DFT results

Y on Ir's site in IrSi (Pnma) was studied in DFT (r2SCAN) (remark: not checked against measurements), where its heat of solution of yttrium (references: bulk Y and bulk Ir) equals 1.11 eV.

an W atom dissolved interstitially in amorphous Ta$_3$N$_5$ (q = +4, midgap Fermi level, mean over the most stable site in each supercell) was studied in PBEsol on r²SCAN geometries (remark: not checked against measurements; a learned potential made the glass; charge or spin leaves the guest in some cells; the glass settled further in some cells; an electronic state is unsure; this method may prefer other sites), where its E$_{sol}$ vs. bulk W equals -3.56 eV and its solution energy relative to an isolated W atom equals -12.71 eV.

an extra Pt atom in hydrogenated amorphous silicon nitride (SiN:H) with 20% H (charge +1, Fermi level at mid-gap, mean over cells' lowest sites) was studied in r²SCAN+rVV10 on r²SCAN geometries (remark: not checked against measurements; the glass is a bond-switching model; the glass settled further in some cells; charge or spin leaves the guest in some cells), where its E$_{sol}$ vs. bulk Pt equals 2.04 eV and its solution energy relative to an isolated Pt atom equals -4.07 eV.

P at an interstitial site (P$_{\mathrm{i}}$) in TaN (P$\bar{6}$2m) (minimum-energy configuration, P uptake from P2 gas) was studied in PBEsol on rescaled r²SCAN geometries (remark: not checked against measurements; the small cell strains the interstitial, raising its energy), where its solution energy E$_{sol}$ excluding zero-point energy equals 3.55 eV and its dissolution energy with r2SCAN zero-point correction equals 3.62 eV.

Within DD-PBE0 on r²SCAN geometries, an extra Mn atom in amorphous Al2O3 (charge 0, mean over cells' lowest sites) (remark: not checked against measurements; a learned potential made the glass; an electronic state is unsure; this method may prefer other sites) is found to have a solution energy relative to an isolated Mn atom of -0.07 eV.

Within PBEsol on rescaled r²SCAN geometries, C at an interstitial site (C$_{\mathrm{i}}$) in WN (Pm$\bar{3}$m) (ground-state site, C–W coordination number 6, carbon uptake from CH$_4$ with H$_2$ evolution) (remark: not checked against measurements) is found to have a solution energy E$_{sol}$ excluding zero-point energy of 1.48 eV and a dissolution energy with r2SCAN zero-point correction of 0.95 eV.

Within PBEsol on r²SCAN geometries, an Sn atom dissolved interstitially in amorphous Ru$_{50}$Zr$_{50}$ (initially placed in the largest voids and relaxed, averaged over sites) (remark: not checked against measurements; a learned potential made the glass) is found to have an E$_{sol}$ vs. bulk Sn of -0.43 eV.

an extra Na atom in amorphous NbN (relaxed from the largest voids, mean over sites) was studied in PBEsol on r²SCAN geometries (remark: not checked against measurements; a learned potential made the glass; an estimate, as the glass settled further at some sites; the glass settled further at some sites), where its E$_{sol}$ vs. bulk Na equals 1.02 eV.

Within DFT (r2SCAN), K on Mo's site in MoN (Pnma) (rich limits set by the pure elements or spontaneous vacancies, ignoring other compounds) (remark: not checked against measurements; the perfect host can distort, which makes this less sure) is found to have a dissolution energy of K from bulk K (Mo-rich) of 4.28 eV and a dissolution energy of K from bulk K (N-rich) of 3.25 eV.

Within DFT (r2SCAN), a substitutional Hf impurity at the Si site (Hf$_{\mathrm{Si}}$) in TaSi$_2$ (P6$_2$22) (remark: not checked against measurements) is found to have a heat of solution of hafnium (references: bulk Hf and bulk Si) of 1.78 eV.

a surplus Mo atom in BPSG with three B and two P atoms per 14 Si atoms (q = +2, midgap Fermi level, mean over the most stable site in each supercell) was studied in PBEsol on r²SCAN geometries (remark: not checked against measurements; the glass is a bond-switching model), where its E$_{sol}$ vs. bulk Mo equals 5.05 eV and its solution energy relative to an isolated Mo atom equals -2.06 eV.

Within DFT (r2SCAN), Li at an interstitial site (Li$_{\mathrm{i}}$) in Ti$_2$CN (I4$_1$/amd) (chemically ordered alloy) (remark: not checked against measurements) is found to have an E$_{sol}$(Li) vs. bulk Li of 4.05 eV.

Within optB86b-vdW on r²SCAN geometries, a substitutional Sb impurity at the W site (Sb$_{\mathrm{W}}$) in WC (P$\bar{6}$m2) (remark: not checked against measurements) is found to have a heat of solution of antimony (references: bulk Sb and bulk W) of 6.30 eV.

A substitutional Ge impurity at the Ni site (Ge$_{\mathrm{Ni}}$) in Ni$_3$Si (Pm$\bar{3}$m) was studied in optB86b-vdW on r²SCAN geometries (remark: not checked against measurements), where its heat of solution of germanium (references: bulk Ge and bulk Ni) equals 0.63 eV.

an Ni atom dissolved interstitially in amorphous Zr$_2$Al$_2$O$_7$ (q = -1, midgap Fermi level, mean over the most stable site in each supercell) was studied in r²SCAN+rVV10 on r²SCAN geometries (remark: not checked against measurements; a learned potential made the glass; charge or spin leaves the guest in some cells), where its E$_{sol}$ vs. bulk Ni equals 3.67 eV and its solution energy relative to an isolated Ni atom equals -1.17 eV.

Substitutional Be (Be$_{\mathrm{Ta}}$) in Ta (P4$_2$/mnm) (most stable of the symmetry-inequivalent sites) was studied in optB86b-vdW on r²SCAN geometries (remark: not checked against measurements), where its E$_{sol}$(Be) vs. bulk Be equals 0.38 eV.

Within PBEsol on r²SCAN geometries, an additional vanadium atom in the amorphous W$_4$N matrix (initially placed in the largest voids and relaxed, averaged over sites) (remark: not checked against measurements; a learned potential made the glass) is found to have an E$_{sol}$ vs. bulk V of -0.05 eV.

Within DFT (r2SCAN), Fe at an interstitial site (Fe$_{\mathrm{i}}$) in Ti$_5$Si$_3$ (P6$_3$/mcm) (remark: not checked against measurements) is found to have an E$_{sol}$(Fe) vs. bulk Fe of 1.56 eV.

Fluorine trapped by the tantalum vacancy in Ta$_2$C (P$\bar{3}$m1) (F with 3 neighboring Ta, incl. vacancy formation, μ_F from HF with H$_2$ released, μ_Ta from pure Ta) was studied in r²SCAN+rVV10 on rescaled r²SCAN geometries (remark: not checked against measurements), where its solution energy E$_{sol}$ excluding zero-point energy equals 4.45 eV and its dissolution energy with r2SCAN zero-point correction equals 4.40 eV.

Within HSE06 on r²SCAN geometries, an Ca atom dissolved interstitially in amorphous Ta$_3$N$_5$ (q = +2, midgap Fermi level, mean over the most stable site in each supercell) (remark: not checked against measurements; a learned potential made the glass) is found to have a solution energy relative to an isolated Ca atom of -6.93 eV.

Boron trapped by the nickel vacancy in Al$_3$Ni$_2$ (P$\bar{3}$m1) (B coordination: 8 Al + 3 Ni, vacancy E$_f$ included, reference states: α-B (rhombohedral) and pure Ni) was studied in r²SCAN+rVV10 on rescaled r²SCAN geometries (remark: not checked against measurements), where its solution energy E$_{sol}$ excluding zero-point energy equals 2.48 eV.

Within optB86b-vdW on r²SCAN geometries, a substitutional Re impurity at the Al site (Re$_{\mathrm{Al}}$) in Al$_3$Nb (I4/mmm) (most stable of the symmetry-inequivalent sites) (remark: not checked against measurements) is found to have a heat of solution of rhenium (references: bulk Re and bulk Al) of 2.09 eV.

Within DFT (r2SCAN), an extra Ru atom in amorphous Y2O3 (charge +4, Fermi level at mid-gap, mean over cells' lowest sites) (remark: not checked against measurements; a learned potential made the glass; the glass settled further in some cells) is found to have an E$_{sol}$ vs. bulk Ru of 4.27 eV and a solution energy relative to an isolated Ru atom of -2.01 eV.

interstitial Sb in a-Si:H with 10 at.% H (q = +1, midgap Fermi level, mean over the most stable site in each supercell) was studied in PBEsol on r²SCAN geometries (remark: not checked against measurements; a learned potential made the glass; charge or spin leaves the guest in some cells; the glass settled further in some cells; this method may prefer other sites), where its E$_{sol}$ vs. bulk Sb equals -0.01 eV and its solution energy relative to an isolated Sb atom equals -3.10 eV.